Simulation summary

| Crystal | Symmetry | Case | Theory | Remark | Result |
|---|---|---|---|---|---|
| one Pd atom on free-standing monolayer 1T-PtSe2 with one Pt vacancy | - | - | r²SCAN+rVV10 | this method missed its lab check; a much deeper state that heals the lattice may be missing | Eb at the lowest-energy site, relative to the free atom (positive = bound) 4.93 eV; E_f at the lowest-energy site (μ_Pd = bulk Pd) -0.49 eV; energy relative to an adatom on the pristine sheet at its deepest site -2.22 eV |
| copper | Fm-3m | pair of carbon and hydrogen interstitials, supercell of 108 sites, d(C–H) = 4.38 Å, no host neighbors in common, CN(C–Cu) = 6, CN(H–Cu) = 6 | RPBE on rescaled r²SCAN geometries | not checked against measurements | binding energy (positive for attraction) 0.010 eV |
| aluminum | Fm-3m | Ru-F complex (substitutional Ru and off-center substitutional F on two Al sites), supercell of 108 sites, pair distance 3.44 Å, ideal sites 4.88 Å apart, 2 shared host neighbours, F with 3 neighbouring Al | RPBE on rescaled r²SCAN geometries | the same calculation in r2SCAN missed its lab check on indium's pairs in Cu and Ag; takes r2SCAN's k-mesh correction, which is too large for this functional; may include binding to the vacancy beside F; may not be converged with the k-mesh | binding energy (positive for attraction) 0.165 eV |
| single Ti atom on free-standing graphene with an N-doped divacancy (4 rim C atoms replaced by N) | - | - | rev-vdW-DF2 on r²SCAN+rVV10 geometries | the same calculation in r2SCAN+rVV10 missed its lab check | Eb at the lowest-energy site, relative to the free atom (positive = bound) 8.41 eV; energy of the transition state for crossing the sheet, with the free atom as zero -7.96 eV; energy relative to an adatom on the pristine sheet at its deepest site -6.65 eV; energy of the penetration transition state referenced to the adatom on the pristine sheet -6.20 eV |
| one Ti atom on unsupported monolayer 1H-MoS2 with a 21.8° tilt boundary of pentagon-heptagon pairs, Mo-Mo bonded | - | - | r²SCAN+rVV10 | this method missed its lab check | Eb at the lowest-energy site, relative to the free atom (positive = bound) 5.78 eV; energy of the transition state for crossing the sheet, with the free atom as zero -4.64 eV; E_f at the lowest-energy site (μ_Ti = bulk Ti) -0.90 eV; ETS for penetration vs. bulk Ti 0.23 eV; energy relative to an adatom on the pristine sheet at its deepest site -3.33 eV; energy of the penetration transition state referenced to the adatom on the pristine sheet -2.20 eV |